- Mo1 S2, 2D sheet, uniaxial ΔL/L_0 = +1.6% along the in-plane direction orthogonal to a shortest lattice vector: HSE06@PBE EA 3.80 eV
- Ge1 S1 Se1, 2D sheet: LAK (remark: doubtful) EA 5.80 eV
- S8 Sn2 Ti1 Zr1, 2D sheet, +3% in-plane biaxial strain: HSE06 EA 6.17 eV
- TeI, sheet, +0.75% biaxial strain in its plane: HSE06@PBE EA 4.34 eV
- In1 Sb1 Se1 Te2, 2D sheet: rSCAN (remark: doubtful) EA 4.43 eV
- GeBi2Te4, sheet, -1% uniaxial strain along a shortest lattice vector: r2SCAN (remark: doubtful) EA 4.13 eV
- In1 S1, 2D sheet: LAK EA 4.35 eV
- Cr1 Ge2 Mo1 Te6, 2D sheet: PBE EA 4.80 eV
- Ge1 Sb2 Te4, 2D sheet, keeping the SnSb₂Te₄ lattice: PBEsol EA 4.36 eV
- I1 Mg1 P1 Zn1, 2D sheet, +3% in-plane uniaxial strain perpendicular to the shortest lattice vector, other dimensions fixed: PBE+D3(BJ) (remark: doubtful) EA 2.23 eV
- Ga1 In1 Se3, 2D sheet: HSE03 (remark: doubtful) EA 5.67 eV
- Ba3 O6 S1, 2D sheet: PBE0@PBE EA 0.80 eV
- Bi1 Sb1 Se1 Te2, 2D sheet: optB88-vdW (remark: doubtful) EA 4.72 eV
- S1 Se1 V1, 2D sheet: PBE EA 5.56 eV
- ZrTi2SnS8, sheet, +2% biaxial strain in its plane: PBEsol+SOC EA 5.86 eV
- VReSe2S2, sheet, +1% uniaxial strain in its plane, at right angles to a shortest lattice vector: PBEsol (remark: doubtful) EA 4.41 eV